{"compound": "In3GaSe3S", "space_group": "P3m1", "system": "As substituting for S, 1 in 4", "method": "LDA", "remark": "doubtful: it includes the strain energy of another functional's geometry", "substitution energy [eV]": 1.72}
{"compound": "orthorhombic TiTaSi4", "space_group": "F222, orthorhombic", "system": "substitutional Ga impurity at the Si site (10-fold site), 1 in every 24 substituted", "method": "r2SCAN+SOC", "remark": "doubtful: it includes the strain energy of another functional's geometry", "substitution energy [eV]": 0.25}
{"compound": "rhombohedral Sb2Se2Te", "space_group": "R3m, rhombohedral", "system": "substitutional As impurity at the Te site, 1 in every 7 substituted", "method": "PET-MAD-S 1.6 (machine-learned potential)", "remark": "doubtful: it includes the strain energy of another functional's geometry", "substitution energy [eV]": 0.37}
{"compound": "trigonal In2Ga3AlN6", "space_group": "P3m1, trigonal", "system": "substitutional Pb impurity at the In site (site 2 of 2), 1 in every 8 substituted", "method": "r2SCAN+rVV10", "remark": "doubtful: it includes the strain energy of another functional's geometry", "substitution energy [eV]": 2.51}